Computed values

According to HSE, a Cu_Ti center in antiferrodistortive SrTiO3 (charge -1, spin 1, about C1 symmetry, nucleus: Sr with 12 O at 2.67 to 2.87 Å, 3.34 Å from the atom with the most spin, mean of 6 alike) (remark: some of the distortion may be the host's own; the isotropic part lacks core polarization) has a strontium-87 Fermi-contact hyperfine coupling of 0.49 MHz and a ⁸⁷Sr anisotropic hyperfine coupling b (A∥ = a + 2b) of -0.04 MHz.